First-principles data

The initial uptake of RuO4 with no inhibitor on bare Ru(0001) versus β-Si3N4(0001) with 6.0 Si-H and 6.0 NH per nm² (precursor partial pressure 10 Pa) was studied in transition-state theory on rev-vdW-DF2//r2SCAN+rVV10 (no better than guessing on published processes) (remark: this method missed its lab check on sticking probabilities; first steps on ideal surfaces, not a film's selectivity; this approach missed its lab check on selectivity; uptake on Ru(0001) may be too high), where its log10(r(Ru(0001))/r(H-terminated Si3N4)) at 150 °C equals 1.5, its log10(r(Ru(0001))/r(H-terminated Si3N4)) at 250 °C equals 1.8 and its log10(r(Ru(0001))/r(H-terminated Si3N4)) at 350 °C equals 1.9.